Computed values

When rhombohedral Ge$_2$Sc$_4$Se$_3$Te$_5$ in No. 160 is calculated with optB88-vdW, the formation energy is -0.42 eV per atom.